Simulation summary

crystal & case & theory & remark & smallest-magnitude principal value of the ⁶⁹Ga hyperfine tensor [MHz] & middle principal value of A(⁶⁹Ga) by magnitude [MHz] & ⁶⁹Ga principal hyperfine coupling constant (largest in magnitude) [MHz] \\
\hline
alpha-gallium(III) nitride & Sc_Ga–V_N center, charge -1, spin 1, about Cs symmetry, nucleus: Ga with 3 N at 1.99 to 2.00 Å, 2.87 Å from the atom with the most spin & HSE06 & the ground state is unsure; the isotropic part lacks core polarization & 681 & 691 & 761 \\